Simulation summary

According to r²SCAN, PtPdNi6 (space group Pmm2) has a unit cell dimension a of 4.183 Å, a lattice constant b of 5.102 Å, a c-axis lattice parameter of 4.440 Å, a theoretical density of 11.45 g/cm3, a mean NN distance of 2.494 Å and an average distance d_avg from Pd to the 12 nearest atoms of 2.570 Å. At the r²SCAN level, the (010) surface plane of LiFeAl2O6 (space group C2/m) (8.4 Å thick film) (remark: not the ground state) shows a valence band maximum below the vacuum level of 6.67 eV. According to PBEsol+DMFT, ZrCrGe (space group P31m) has a largest screened d-shell local moment in the paramagnetic phase of 2.254 Bohr magnetons and a highest instantaneous on-site magnetic moment of the d electrons of 2.950 Bohr magnetons. According to vdW-DF2, the (100) surface plane of Ti2Pd3 (space group Cmcm) (21.1 Å thick film) has a mean density of states in a window of roughly ±0.2 eV centred on EF of 1.166 states/eV per atom. At the r²SCAN level, a S substitutional on N (S_N) (site 1 of 5) in Hf4Cr3C2N5 (space group R3m) (6.67% S-doped) shows a unit cell dimension a of 3.180 Å, a c-axis lattice parameter of 53.11 Å, a mean dopant-site bond length (CN = 6) of 2.414 Å and a change in cell volume per atom of 2.886 %. At the PET-MAD-S 1.6 (machine-learned potential) level, La2Au2CuPt3 (space group Cm) shows a bulk modulus B0 of 106 GPa. According to r²SCAN+rVV10, Mo4S3SeTe4 (space group P3m1) has a unit cell dimension a of 3.365 Å and a c-axis lattice parameter of 26.83 Å. According to PET-MAD-S 1.6 (machine-learned potential), a neutral Cu-site vacancy (V_Cu) (site 3 of 3) in La2Cu4Zn3In (space group P-4m2) (vs. pure elements, 30 atoms/cell) has an E_f of 0.40 eV.